1. CaNi₂Sb₂ (No. 139): DFT (r2SCAN) Ni 3d orbital occupancy per atom 9.0, occupied Ni 3d band centre relative to E_F -1.87 eV, Sb 5s orbital occupancy per atom 1.7, occupied Sb 5s band centre relative to E_F -10.28 eV, Sb 5p orbital occupancy per atom 3.9, occupied Sb 5p band centre relative to E_F -3.87 eV
2. Ca₂Ni₃RhAs₄ (No. 115): DFT (r2SCAN) Ni 3d orbital occupancy per atom 8.9, occupied Ni 3d band centre relative to E_F -2.23 eV, Rh 4d orbital occupancy per atom 8.4, occupied Rh 4d band centre relative to E_F -2.88 eV, As 4s orbital occupancy per atom 1.7, occupied As 4s band centre relative to E_F -11.75 eV
3. V₄Mn₅Ru (No. 123): DFT (r2SCAN) V 3d orbital occupancy per atom 3.9, occupied V 3d band centre relative to E_F -1.88 eV, Mn 3d orbital occupancy per atom 5.8, occupied Mn 3d band centre relative to E_F -2.46 eV, Ru 4d orbital occupancy per atom 7.5, occupied Ru 4d band centre relative to E_F -2.66 eV
4. ScMo2O7F (P2/c): DFT (r2SCAN) F 2p orbital occupancy per atom 5.6, occupied F 2p band centre relative to the VBM -3.32 eV
5. Zn₂GeSiAs₄ (No. 121): DFT (r2SCAN) Zn 3d orbital occupancy per atom 10, occupied Zn 3d band centre relative to the VBM -7.18 eV, Ge 4s orbital occupancy per atom 1.4, occupied Ge 4s band centre relative to the VBM -9.67 eV, Ge 4p orbital occupancy per atom 2.4, Si 3p orbital occupancy per atom 2.4
6. BaIrAs (P213): r2SCAN+rVV10 As 4p orbital occupancy per atom 3.9, occupied As 4p band centre relative to E_F -3.80 eV
7. La₂Ni₄InAs₃ (No. 115): DFT (r2SCAN) La 5d orbital occupancy per atom 2.3, occupied La 5d band centre relative to E_F -2.82 eV, La 4f orbital occupancy per atom 0.2, occupied La 4f band centre relative to E_F -1.85 eV, Ni 3d orbital occupancy per atom 8.9, occupied Ni 3d band centre relative to E_F -1.82 eV
8. AcCH (No. 12): DFT (r2SCAN) Ac 6d orbital occupancy per atom 1.8, occupied Ac 6d band centre relative to E_F -3.28 eV, Ac 5f orbital occupancy per atom 0.3, occupied Ac 5f band centre relative to E_F -3.56 eV, C 2p orbital occupancy per atom 3.0, occupied C 2p band centre relative to E_F -4.60 eV
9. MgAg6Zn5 (Immm): DFT (r2SCAN) Ag 4d orbital occupancy per atom 9.9, occupied Ag 4d band centre relative to E_F -5.43 eV, Zn 3d orbital occupancy per atom 10, occupied Zn 3d band centre relative to E_F -7.82 eV
10. ThNiCd (No. 63): DFT (r2SCAN) Th 6d orbital occupancy per atom 3.2, occupied Th 6d band centre relative to E_F -2.42 eV, Th 5f orbital occupancy per atom 0.6, occupied Th 5f band centre relative to E_F -1.71 eV, Ni 3d orbital occupancy per atom 8.8, occupied Ni 3d band centre relative to E_F -2.29 eV
11. ScZn₂In (No. 63): DFT (r2SCAN) In 5p orbital occupancy per atom 3.0, occupied In 5p band centre relative to E_F -2.96 eV
12. La₃Ni₂Zn (No. 14): DFT (r2SCAN) Zn 3d orbital occupancy per atom 9.9, occupied Zn 3d band centre relative to E_F -7.23 eV